When Cd<sub>11</sub>Ba (I4<sub>1</sub>/amd) (r2SCAN structure) is calculated with r2SCAN + SOC, the ballistic conductance per area (across the (001) plane) is 0.215 ×10¹⁵ S/m², the ballistic conductance per area (across the (100) plane) is 0.257 ×10¹⁵ S/m², the ballistic conductance per area (across the (110) plane) is 0.251 ×10¹⁵ S/m², the ballistic conductance per area (across the (101) plane) is 0.236 ×10¹⁵ S/m² and the ballistic conductance per area (across the (111) plane) is 0.246 ×10¹⁵ S/m².